Computed values

cubic Laves phase Ru₂La, point defect V_Ru⁰, 24-atom cell by DFT-LDA => average outward relaxation of the first-neighbor shell around the defect 0.060 Å, greatest distance moved by any host atom 0.107 Å